Computed values

Crystal  Symmetry  Case  Method  Result
CaMg<sub>6</sub>ZnO<sub>8</sub>  No. 123  absolute temperature 300 K  r2SCAN meta-GGA  median free path (heat carriers) 48 nm; median speed (heat carriers) 5.3 km/s; median lifetime (heat carriers) 10 ps
Cs<sub>4</sub>CaNi<sub>3</sub>F<sub>12</sub>  No. 166  -  r2SCAN+U  mean phonon frequency (Cs) 71 cm-1; mean phonon frequency (Ca) 237 cm-1; mean phonon frequency (Ni) 232 cm-1; mean phonon frequency (F) 256 cm-1